r2SCAN gives YMn2Ga2 (I4/mmm) a net magnetic moment of 0.0 μB per atom. r2SCAN predicts that W3C2 (Amm2) has a net magnetic moment of 0.0 μB per atom. r2SCAN predicts that V<sub>3</sub>GaC (Cmcm) has a net magnetic moment of 0.0 μB per atom. r²SCAN+rVV10 predicts that CsRbKAuPb<sub>3</sub>Sn (Pmn2<sub>1</sub>) has a net magnetic moment of 0.0 μB per atom. r2SCAN predicts that ScCrS<sub>3</sub> (P6<sub>3</sub>22) has a net magnetic moment of 0.0 μB per atom. r2SCAN predicts that Zr2IrSn (P21/m) has a net magnetic moment of 0.0 μB per atom. r2SCAN gives W3SiN5 (C2/m) a net magnetic moment of 0.0 μB per atom. r²SCAN+U predicts that Y<sub>2</sub>MnMoO<sub>6</sub> (P2<sub>1</sub>/c) has a net magnetic moment of 0.3 μB per atom. r2SCAN predicts that GaTi<sub>2</sub>SiN<sub>5</sub> (P-1) has a net magnetic moment of 0.0 μB per atom. r²SCAN+rVV10 predicts that ZrV<sub>2</sub>S<sub>5</sub> (C2) has a net magnetic moment of 0.0 μB per atom. r²SCAN+U predicts that FeV(BO<sub>3</sub>)<sub>2</sub> (P2/c) has a net magnetic moment of 0.0 μB per atom. r2SCAN gives Au<sub>2</sub>RuO<sub>5</sub> (Pnnm) a net magnetic moment of 0.0 μB per atom. r2SCAN gives Mn<sub>3</sub>Ni<sub>24</sub>Ge<sub>5</sub> (P4/mmm) (remark: the magnetic order is undecided) a net magnetic moment of 0.6 μB per atom. r²SCAN+rVV10 gives BiGaO<sub>2</sub>(CO<sub>3</sub>) (C2/m) a net magnetic moment of 0.0 μB per atom. r²SCAN+U predicts that Sr<sub>4</sub>Co<sub>3</sub>RuO<sub>12</sub> (P2/m) has a net magnetic moment of 0.0 μB per atom. r2SCAN gives TcFe<sub>2</sub>B (I-4) a net magnetic moment of 1.3 μB per atom. r²SCAN+U gives LuNi<sub>7</sub>O<sub>8</sub> (I4/mmm) a net magnetic moment of 0.0 μB per atom. r²SCAN+rVV10 predicts that Pd<sub>3</sub>Te<sub>2</sub> (R32) has a net magnetic moment of 0.0 μB per atom. r2SCAN predicts that Fe<sub>3</sub>Cu<sub>5</sub> (C2/m) (remark: the magnetic order is undecided) has a net magnetic moment of 1.0 μB per atom. r2SCAN predicts that CoZn (C222<sub>1</sub>) has a net magnetic moment of 0.8 μB per atom. r2SCAN gives Y<sub>2</sub>Co<sub>3</sub> (Cmce) a net magnetic moment of 0.0 μB per atom. r²SCAN+rVV10 predicts that BiSnTe (P-3m1) has a net magnetic moment of 0.0 μB per atom. r²SCAN+rVV10 gives CsCl-type HfOs a net magnetic moment of 0.0 μB per atom. HSE06 predicts that Ba2Fe3O6(O2) (I222) has a net magnetic moment of 0.0 μB per atom.